[r2SCAN+rVV10] hexagonal barium chloride: formation energy = -3.03 eV per atom [expt.: BaCl2 (Pnma): formation enthalpy = -860 kJ/mol (standard enthalpy, from Born-Haber cycle data)]
[r2SCAN+rVV10] CoGaSe3 (No. 156): formation energy = -0.40 eV per atom
[r2SCAN+U] MnZrO3 (No. 73): formation energy = -3.06 eV per atom
[r2SCAN+rVV10] FeGeS2 (No. 57): formation energy = -0.13 eV per atom